## Ce2GeIr (space group P21/m, no. 11)
rMS-RPBEl results
electronic density of states near the Fermi level (within about 0.2 eV): 1.714 states/eV per atom
spin polarisation in the vicinity of the Fermi level: 53.10 %
largest on-site spin moment: 0.480 μB

## NbTi3 (space group Pmmn, no. 59), +0.75% [100]/[010] shear strain
DFT-r2SCAN results
electronic density of states near the Fermi level (within about 0.2 eV): 1.181 states/eV per atom
strain energy per atom: 0.118 meV atom⁻¹
shear component of the stress tensor: 0.279 GPa

## HfN5Ti4 (space group I4/mmm, no. 139), uniaxially strained by +2.25% along [110], zero transverse strain
DFT-r2SCAN results
electronic density of states near the Fermi level (within about 0.2 eV): 0.428 states/eV per atom
strain energy per atom: 8.609 meV atom⁻¹
longitudinal stress in uniaxial tension (+) or compression (−): 11.58 GPa

## rock-salt neptunium monotelluride
DFT-r2SCAN results
electronic density of states near the Fermi level (within about 0.2 eV): 2.470 states/eV per atom
average Fermi velocity: 1.128 10⁵ m/s
spin polarisation in the vicinity of the Fermi level: 84.89 %
largest on-site spin moment: 4.229 μB

## In2PSb (space group P-4m2), at 6 GPa
HSEsol results
electronic density of states near the Fermi level (within about 0.2 eV): 0.324 states/eV per atom
average Fermi velocity: 11.63 10⁵ m/s

## Ca2In (space group P-62m, no. 189), constrained to the Sr2In lattice
r2SCAN+SOC results
electronic density of states near the Fermi level (within about 0.2 eV): 0.660 states/eV per atom

## MoNb (space group Cmmm, no. 65)
M11-L results
electronic density of states near the Fermi level (within about 0.2 eV): 0.775 states/eV per atom
average Fermi velocity: 6.100 10⁵ m/s

## TiCo2NiSi5 (space group P3m1)
DFT-PBEsol results
electronic density of states near the Fermi level (within about 0.2 eV): 0.428 states/eV per atom

## Fe2Pt (space group C2/m, no. 12), at 3 gigapascals
DFT-r2SCAN results
electronic density of states near the Fermi level (within about 0.2 eV): 0.629 states/eV per atom
spin polarisation in the vicinity of the Fermi level: -56.21 %
largest on-site spin moment: 3.041 μB

## Co8Ge (space group I4/mmm, no. 139)
DFT (LDA) results
electronic density of states near the Fermi level (within about 0.2 eV): 1.093 states/eV per atom
spin polarisation in the vicinity of the Fermi level: -44.65 %
largest on-site spin moment: 1.336 μB

## Ce2In2La (space group Imm2, no. 44)
MS-PBEl results
electronic density of states near the Fermi level (within about 0.2 eV): 1.393 states/eV per atom
spin polarisation in the vicinity of the Fermi level: 51.76 %
largest on-site spin moment: 0.864 μB

## fcc Ir (space group Fm-3m), +3% shear strain between [110] and [001]
DFT-r2SCAN results
electronic density of states near the Fermi level (within about 0.2 eV): 0.901 states/eV per atom
average Fermi velocity: 7.951 10⁵ m/s
strain energy per atom: 11.12 meV atom⁻¹
shear component of the stress tensor: 8.360 GPa

## CoIn2Si2 (space group C2/m), on the lattice of CoAl2Si2
DFT (LDA) results
electronic density of states near the Fermi level (within about 0.2 eV): 0.337 states/eV per atom

## LiPd4Sb3Sr2 (space group P-4m2, no. 115)
DFT-r2SCAN results
remark: doubtful
electronic density of states near the Fermi level (within about 0.2 eV): 0.378 states/eV per atom

## Mn5Os (space group Amm2, no. 38)
TM results
electronic density of states near the Fermi level (within about 0.2 eV): 1.222 states/eV per atom

## Co2HfRu2Sc2Ti (space group P4mm, no. 99)
DFT-PBEsol results
electronic density of states near the Fermi level (within about 0.2 eV): 0.407 states/eV per atom
largest on-site spin moment: 0.000 μB

## AlHf2O (space group P63/mmc, no. 194)
r2SCAN+rVV10 results
electronic density of states near the Fermi level (within about 0.2 eV): 0.458 states/eV per atom

## cubic O3SrV, +4.5% [110]/[001] shear strain
rMS-RPBEl results
electronic density of states near the Fermi level (within about 0.2 eV): 0.299 states/eV per atom
spin polarisation in the vicinity of the Fermi level: 96.39 %
largest on-site spin moment: 1.037 μB
strain energy per atom: 8.315 meV atom⁻¹
shear component of the stress tensor: 5.145 GPa

## D022 VNi3 (space group I4/mmm)
HISS results
electronic density of states near the Fermi level (within about 0.2 eV): 0.335 states/eV per atom
average Fermi velocity: 4.857 10⁵ m/s

## indium monotelluride (InTe) (space group Pm-3m, no. 221)
DFT (LDA) results
electronic density of states near the Fermi level (within about 0.2 eV): 0.650 states/eV per atom
average Fermi velocity: 7.844 10⁵ m/s

## CdLaAu2Zn2 (space group P-3m1), +1.5% uniaxial strain along [11-20]
DFT-HSE06 results
electronic density of states near the Fermi level (within about 0.2 eV): 0.438 states/eV per atom
strain energy per atom: 1.416 meV atom⁻¹
longitudinal stress in uniaxial tension (+) or compression (−): 1.360 GPa

## AgAlZr (space group P-62m, no. 189)
DFT-HSE06 results
electronic density of states near the Fermi level (within about 0.2 eV): 0.241 states/eV per atom
Voigt–Reuss–Hill shear modulus: 62.62 GPa
E_VRH: 159.9 GPa
elastic stiffness coefficient c11: 193.5 GPa
elastic stiffness coefficient c12: 77.08 GPa
elastic stiffness coefficient c13: 88.21 GPa

## CoMo2Ni (space group P4/mmm, no. 123)
v2-sregTM results
remark: doubtful
electronic density of states near the Fermi level (within about 0.2 eV): 0.902 states/eV per atom
average Fermi velocity: 3.169 10⁵ m/s

## CoCuPtTi (space group Pmmm, no. 47)
mBEEF results
electronic density of states near the Fermi level (within about 0.2 eV): 0.264 states/eV per atom
average Fermi velocity: 3.545 10⁵ m/s

## B4Hf3 (space group Immm, no. 71), at 10 gigapascals
v2-sregTM results
remark: doubtful: the average over energy may be far from the value at the Fermi level itself, and can even change the other way
electronic density of states near the Fermi level (within about 0.2 eV): 0.360 states/eV per atom

## mitrofanovite Pt3Te4 (space group R-3m)
rVV10 results
electronic density of states near the Fermi level (within about 0.2 eV): 0.359 states/eV per atom

## Pb4SSe5 (space group C2/m, no. 12), constrained to the Sn4Se5S lattice
DFT (LDA) results
electronic density of states near the Fermi level (within about 0.2 eV): 0.174 states/eV per atom

## ditantalum nitride (Ta2N) (space group P-31m, no. 162), (0001) biaxial strain, ε = +0.75%
DFT-HSE06 results
electronic density of states near the Fermi level (within about 0.2 eV): 0.259 states/eV per atom
strain energy per atom: 2.450 meV atom⁻¹
mean in-plane normal stress in the tension-positive convention: 4.120 GPa

## SrLa2TaO6 (space group R-3), on the lattice of SrLa2RuO6
DFT-PBEsol results
electronic density of states near the Fermi level (within about 0.2 eV): 0.467 states/eV per atom

## Cu2MoTaTi2 (space group P4mm, no. 99)
DFT-PBEsol results
electronic density of states near the Fermi level (within about 0.2 eV): 0.759 states/eV per atom

## AuGaSc (space group P-62m, no. 189)
DFT-r2SCAN results
electronic density of states near the Fermi level (within about 0.2 eV): 0.226 states/eV per atom
energy relative to the P-6m2 phase: -10.90 meV atom⁻¹

## Mn2MoN (space group P-6m2, no. 187)
DFT-HSE06 results
electronic density of states near the Fermi level (within about 0.2 eV): 0.648 states/eV per atom
spin polarisation in the vicinity of the Fermi level: 1.12 %
largest on-site spin moment: 3.162 μB